| Crystal | Space group | Case | Method | Remark | Result |
|---|---|---|---|---|---|
| alpha-TeO2 | P41212 | Mn on Te's site | HSE06 | less sure for a partly filled d or f shell; a charge may not be stable; the host's gap may be too narrow; this method missed its lab check | transition level above valence band (+3/+2) 0.02 eV; transition level below conduction band (+3/+2) 4.18 eV; transition level above valence band (+2/0) 0.14 eV; transition level below conduction band (+2/0) 4.05 eV |
| cubic SrTiO3 (Pm-3m) with Sb on 3.7% of the Ti sites (6.2×10²⁰ cm⁻³) | - | periodic array of neutral dopants, at the undoped r2SCAN lattice, no spin-orbit coupling | LAK on r2SCAN geometries | not checked against measurements; forms that distort the whole host were lower | Fermi level above the conduction band edge (undoped host with as many electrons in jellium) 0.109 eV |